DFT-r2SCAN predicts that ordered SrCuSi0.5Ge0.5 (space group #187) has an elastic tensor component C33 of 95.69 GPa, an elastic tensor component C44 of 32.53 GPa, a Poisson's ratio (Hill) of 0.288, a longitudinal acoustic velocity (polycrystalline average) of 4.562 km/s, a polycrystalline shear wave velocity of 2.491 km/s and a Debye temperature from elastic constants of 290.8 K.

DFT-PBEsol predicts that PtPdZr4 (space group #123) has an elastic tensor component C33 of 168.5 GPa, an elastic tensor component C44 of 71.62 GPa, a Poisson's ratio (Hill) of 0.325, a longitudinal acoustic velocity (polycrystalline average) of 4.787 km/s, a polycrystalline shear wave velocity of 2.437 km/s and a Debye temperature from elastic constants of 302.5 K.

DFT-PBEsol gives Al5P2As2Sb (space group I-4m2) an elastic tensor component C33 of 107.0 GPa, an elastic tensor component C44 of 49.37 GPa, a Poisson's ratio (Hill) of 0.274, a H_V (empirical estimate) of 5.863 GPa, a longitudinal acoustic velocity (polycrystalline average) of 6.069 km/s and a polycrystalline shear wave velocity of 3.386 km/s.

DFT-HSE06 predicts that FeTi5 (space group #123) has an elastic tensor component C33 of 203.4 GPa, an elastic tensor component C44 of 90.68 GPa, a Poisson's ratio (Hill) of 0.267, a longitudinal acoustic velocity (polycrystalline average) of 6.790 km/s, a polycrystalline shear wave velocity of 3.826 km/s and a Debye temperature from elastic constants of 506.4 K.

DFT-PBEsol gives W2HfN3 (space group #155) an elastic tensor component C33 of 771.0 GPa, an elastic tensor component C44 of 170.7 GPa, a Poisson's ratio (Hill) of 0.260, a longitudinal acoustic velocity (polycrystalline average) of 6.386 km/s, a polycrystalline shear wave velocity of 3.638 km/s and a Debye temperature from elastic constants of 550.1 K.

DFT-PBEsol gives AlPt2Y (space group #194) an elastic tensor component C33 of 198.3 GPa, an elastic tensor component C44 of 59.48 GPa, a Poisson's ratio (Hill) of 0.337, a longitudinal acoustic velocity (polycrystalline average) of 4.288 km/s, a polycrystalline shear wave velocity of 2.127 km/s and a Debye temperature from elastic constants of 270.0 K.

HSEsol gives ZnNb2B6 (space group P6/mmm) an elastic tensor component C33 of 488.6 GPa, an elastic tensor component C44 of 182.5 GPa, a Poisson's ratio (Hill) of 0.202, a longitudinal acoustic velocity (polycrystalline average) of 9.166 km/s, a polycrystalline shear wave velocity of 5.604 km/s and a Debye temperature from elastic constants of 888.2 K.

DFT-PBEsol gives Ti5Pd (space group P4/mmm) an elastic tensor component C33 of 150.6 GPa, an elastic tensor component C44 of 73.30 GPa, a Poisson's ratio (Hill) of 0.349, a longitudinal acoustic velocity (polycrystalline average) of 5.649 km/s, a polycrystalline shear wave velocity of 2.721 km/s and a Debye temperature from elastic constants of 360.3 K.

rVV10 gives Re3TiS5Te3 (space group #156) an elastic tensor component C33 of 57.34 GPa, an elastic tensor component C44 of 12.05 GPa and a Poisson's ratio (Hill) of 0.357.

DFT-PBEsol gives Bi2NbHf3P2 (space group #156) an elastic tensor component C33 of 193.8 GPa, an elastic tensor component C44 of 109.1 GPa, a Poisson's ratio (Hill) of 0.272, a longitudinal acoustic velocity (polycrystalline average) of 4.365 km/s, a polycrystalline shear wave velocity of 2.443 km/s and a Debye temperature from elastic constants of 296.7 K.

DFT-r2SCAN predicts that RuCaBa2Se6 (space group #87) has an elastic tensor component C33 of 90.51 GPa, an elastic tensor component C44 of 13.77 GPa, a highest spin magnetic moment among all atomic sites of 0.000 μB, a Poisson's ratio (Hill) of 0.320, a longitudinal acoustic velocity (polycrystalline average) of 3.940 km/s and a polycrystalline shear wave velocity of 2.026 km/s.

DFT-PBEsol gives In2BP3 (space group #119) an elastic tensor component C33 of 155.1 GPa, an elastic tensor component C44 of 48.47 GPa, a Poisson's ratio (Hill) of 0.298, a H_V (empirical estimate) of 6.057 GPa, a longitudinal acoustic velocity (polycrystalline average) of 5.501 km/s and a polycrystalline shear wave velocity of 2.953 km/s.

DFT-PBEsol gives Ag4PdSr (space group #187) an elastic tensor component C33 of 168.8 GPa, an elastic tensor component C44 of 35.53 GPa, a direction-averaged ω_p of 5.327 eV, a basal-plane Drude plasma energy ħω_p of 5.080 eV, a c-axis unscreened plasma energy of 5.789 eV and a direction-averaged ρλ of 15.37 10⁻¹⁶ Ω m².

DFT-PBEsol predicts that ordered Mg1.5Zn0.5GeO4 (space group #166) has an elastic tensor component C33 of 313.0 GPa, an elastic tensor component C44 of 84.73 GPa, a Poisson's ratio (Hill) of 0.275, a longitudinal acoustic velocity (polycrystalline average) of 7.818 km/s, a polycrystalline shear wave velocity of 4.358 km/s and a Debye temperature from elastic constants of 667.2 K.

DFT-PBEsol predicts that HfZr2VN4 (space group P-6m2) has an elastic tensor component C33 of 554.8 GPa, an elastic tensor component C44 of 104.2 GPa, a Poisson's ratio (Hill) of 0.281, a longitudinal acoustic velocity (polycrystalline average) of 7.191 km/s, a polycrystalline shear wave velocity of 3.969 km/s and a Debye temperature from elastic constants of 594.9 K.

DFT-PBEsol gives ordered Hf0.5Ti0.5B2 (space group #191) an elastic tensor component C33 of 471.6 GPa, an elastic tensor component C44 of 275.1 GPa, a Poisson's ratio (Hill) of 0.127, a longitudinal acoustic velocity (polycrystalline average) of 8.634 km/s, a polycrystalline shear wave velocity of 5.643 km/s and a Debye temperature from elastic constants of 883.2 K.

DFT-PBEsol gives ordered TaZr0.5Ti0.5N2 (space group #156) an elastic tensor component C33 of 613.8 GPa, an elastic tensor component C44 of 126.2 GPa, a Poisson's ratio (Hill) of 0.272, a longitudinal acoustic velocity (polycrystalline average) of 6.993 km/s, a polycrystalline shear wave velocity of 3.911 km/s and a Debye temperature from elastic constants of 592.5 K.

DFT (LDA) gives SnCaTe2 (space group #123) an elastic tensor component C33 of 131.8 GPa, an elastic tensor component C44 of 12.69 GPa, a Poisson's ratio (Hill) of 0.273, a longitudinal acoustic velocity (polycrystalline average) of 3.882 km/s, a polycrystalline shear wave velocity of 2.170 km/s and a Debye temperature from elastic constants of 230.1 K.

DFT-PBEsol gives Pt3ZnY2 (space group #166) an elastic tensor component C33 of 265.6 GPa, an elastic tensor component C44 of 37.91 GPa, a Poisson's ratio (Hill) of 0.316, a longitudinal acoustic velocity (polycrystalline average) of 4.354 km/s, a polycrystalline shear wave velocity of 2.256 km/s and a Debye temperature from elastic constants of 287.0 K.

DFT-PBEsol gives Al6CuCa (space group #123) an elastic tensor component C33 of 131.0 GPa, an elastic tensor component C44 of 54.67 GPa, a Poisson's ratio (Hill) of 0.246, a longitudinal acoustic velocity (polycrystalline average) of 6.711 km/s, a polycrystalline shear wave velocity of 3.895 km/s and a Debye temperature from elastic constants of 486.1 K.

DFT-PBEsol gives LiIrBi2O6 (space group R3) an elastic tensor component C33 of 72.44 GPa, an elastic tensor component C44 of 41.07 GPa, a Poisson's ratio (Hill) of 0.270, a longitudinal acoustic velocity (polycrystalline average) of 3.619 km/s, a polycrystalline shear wave velocity of 2.032 km/s and a Debye temperature from elastic constants of 290.1 K.

DFT-HSE06 predicts that TiBaN2 (space group #129) has an elastic tensor component C33 of 129.1 GPa, an elastic tensor component C44 of 38.80 GPa, a Poisson's ratio (Hill) of 0.299, a longitudinal acoustic velocity (polycrystalline average) of 5.654 km/s, a polycrystalline shear wave velocity of 3.030 km/s and a Debye temperature from elastic constants of 401.4 K.

DFT-PBEsol gives NaRbTeCl6 (space group #149) an elastic tensor component C33 of 11.76 GPa, an elastic tensor component C44 of 5.92 GPa, a Poisson's ratio (Hill) of 0.342, a longitudinal acoustic velocity (polycrystalline average) of 2.545 km/s, a polycrystalline shear wave velocity of 1.249 km/s and a Debye temperature from elastic constants of 130.2 K.

DFT-PBEsol gives Ag2SbGaO4 (space group #164) an elastic tensor component C33 of 365.1 GPa, an elastic tensor component C44 of 13.28 GPa, a Poisson's ratio (Hill) of 0.383, a longitudinal acoustic velocity (polycrystalline average) of 4.643 km/s, a polycrystalline shear wave velocity of 2.019 km/s and a Debye temperature from elastic constants of 282.1 K.

DFT-HSE06 gives Ga2Ir2YMg (space group #164) an elastic tensor component C33 of 153.9 GPa, an elastic tensor component C44 of 68.30 GPa, a Poisson's ratio (Hill) of 0.269, a longitudinal acoustic velocity (polycrystalline average) of 4.549 km/s, a polycrystalline shear wave velocity of 2.558 km/s and a Debye temperature from elastic constants of 326.2 K.

DFT-PBEsol gives ordered SrAuGe0.5Si0.5 (space group #99) an elastic tensor component C33 of 62.33 GPa, an elastic tensor component C44 of 27.54 GPa, a direction-averaged ω_p of 3.767 eV, a basal-plane Drude plasma energy ħω_p of 4.358 eV, a c-axis unscreened plasma energy of 2.142 eV and a direction-averaged ρλ of 17.12 10⁻¹⁶ Ω m².

DFT-PBEsol predicts that CaBaPI (space group #160) has an elastic tensor component C33 of 50.00 GPa, an elastic tensor component C44 of 18.30 GPa, a Poisson's ratio (Hill) of 0.266, a longitudinal acoustic velocity (polycrystalline average) of 3.661 km/s, a polycrystalline shear wave velocity of 2.068 km/s and a Debye temperature from elastic constants of 212.7 K.

DFT-PBEsol predicts that Zn2YSbO6 (space group #146) has an elastic tensor component C33 of 183.4 GPa, an elastic tensor component C44 of 62.60 GPa, a Poisson's ratio (Hill) of 0.312, a longitudinal acoustic velocity (polycrystalline average) of 6.085 km/s, a polycrystalline shear wave velocity of 3.183 km/s and a Debye temperature from elastic constants of 464.9 K.

DFT-PBEsol predicts that In2TaTi (space group #123) has an elastic tensor component C33 of 180.5 GPa, an elastic tensor component C44 of 85.00 GPa, a Poisson's ratio (Hill) of 0.301, a longitudinal acoustic velocity (polycrystalline average) of 4.510 km/s, a polycrystalline shear wave velocity of 2.408 km/s and a Debye temperature from elastic constants of 302.0 K.

DFT-r2SCAN gives BiGaO3 (space group R3c) an elastic tensor component C33 of 190.0 GPa, an elastic tensor component C44 of 43.93 GPa, a Poisson's ratio (Hill) of 0.330, a longitudinal acoustic velocity (polycrystalline average) of 4.561 km/s, a polycrystalline shear wave velocity of 2.299 km/s and a Debye temperature from elastic constants of 333.8 K.

DFT-PBEsol predicts that Al6P2AsSb3 (space group P3m1) has an elastic tensor component C33 of 129.0 GPa, an elastic tensor component C44 of 29.39 GPa, a Poisson's ratio (Hill) of 0.274, a H_V (empirical estimate) of 5.176 GPa, a longitudinal acoustic velocity (polycrystalline average) of 5.474 km/s and a polycrystalline shear wave velocity of 3.055 km/s.

DFT-PBEsol predicts that ordered Ba0.5Sr0.5AgGa (space group #164) has an elastic tensor component C33 of 39.20 GPa, an elastic tensor component C44 of 12.96 GPa, a direction-averaged ω_p of 4.428 eV, a basal-plane Drude plasma energy ħω_p of 4.941 eV, a direction-averaged ρλ of 13.45 10⁻¹⁶ Ω m² and a bulk resistivity × MFP, basal plane of 11.46 10⁻¹⁶ Ω m².